At the RPBE level, diffusion of the pair of substitutional S and a vacancy on Al sites along the Σ3 (111)[1-10] symmetric tilt grain boundary in CsCl-type NiAl (remark: not checked against measurements; the defect's lowest form includes an antisite, and might come apart) shows a segregation energy relative to the same defect in bulk NiAl (negative = favourable) of -0.49 eV.